Calculated properties

formula  symmetry  theory  magnetic moment [μB per atom]
cubic Ra2MgPaO6  Fm-3m, no. 225  DFT (r2SCAN)  0.1